Simulation summary

r2SCAN+rVV10 run on Al₂SbP [No. 122] finished: volume per atom = 24.3 Å³ per atom
r2SCAN run on cadmium orthosilicate [No. 74] finished: volume per atom = 12.0 Å³ per atom
r2SCAN run on Y3Rh6Ga5 [Pmmn] finished: volume per atom = 17.0 Å³ per atom
r2SCAN run on GaCo₈Fe₄Si₃ [No. 166] finished: volume per atom = 11.1 Å³ per atom